Simulation summary

clean W(110) vs. a-Si3N4 bearing 4.3 NH2/nm² and 4.3 NH/nm², initial uptake of tricarbonyl(cycloheptatriene)molybdenum after the inhibitor acetylacetone (enol) (100 Pa; a layer with a one-molecule gap in each cell wherever it stays), precursor at 10 Pa by transition-state theory on r2SCAN+rVV10 (no better than guessing on published processes) (remark: this method missed its lab check on sticking probabilities; first steps on ideal surfaces, not a film's selectivity; one patch of a glass that a learned potential made; the slab has a lower form; this approach missed its lab check on selectivity; uptake on W(110) may be too high) -> log10 of the uptake rate on W(110) over that on Si3N4 (150 °C) 13.5, log10 of the uptake rate on W(110) over that on Si3N4 (250 °C) 12.0, log10 of the uptake rate on W(110) over that on Si3N4 (350 °C) 11.0